First-principles data

crystal, space group, theory, result
As4K5, "C2/m, no. 12", r2SCAN+rVV10, atomic volume 31 Å³ per atom
Ba2CeNbO6, "C2/m, no. 12", DFT-HSE06, largest sphere-integrated Ce moment magnitude 0.93 μ_B
Y3MgIn2, P4/mmm, DFT-r2SCAN, C11 72.9 GPa; C12 46.7 GPa; C13 48.9 GPa; C33 74.3 GPa; C44 52.9 GPa; C66 54.2 GPa
Cu4MgY, "F-43m, no. 216", DFT-r2SCAN, plasma frequency ωp 4.65 eV; rms Fermi velocity ⟨v_F²⟩^(1/2) 5.66 ×10⁵ m/s; product of resistivity and mean free path 13.2 ×10⁻¹⁶ Ω m²
C2NiU, "P4/nmm, no. 129", DFT-r2SCAN, C_abs/V of a small sphere in water (400–700 nm) 14 μm²/μm³; C_abs/V of a small sphere in water (700–1350 nm) 4.1 μm²/μm³
Ag3InSe4Ti, "P-43m, no. 215", r2SCAN+rVV10, atomic volume 28 Å³ per atom
YPS, Pnma, r2SCAN shifted to the HSE06 gap, index of refraction for a-polarized light (589 nm) 3.74; index of refraction for b-polarized light (589 nm) 3.88; refractive index nc at 589 nm 3.18
C4HfScTa2, "P2/m, no. 10", DFT-r2SCAN, 3d-projected local density of states at the Fermi level per eV per scandium atom 0.15; 5d-projected local density of states at the Fermi level per eV per hafnium atom 0.19; 5d-projected local density of states at the Fermi level per eV per tantalum atom 0.27; 2p-projected local density of states at the Fermi level per eV per carbon atom 0.14